- rhombohedral MoTeSe [R3m]: DFT (LDA) c33 47.43 GPa, c44 20.92 GPa, frequency of the highest optical mode at Γ in the computed cell 321.8 cm-1, Poisson's ratio (Voigt–Reuss–Hill average) 0.216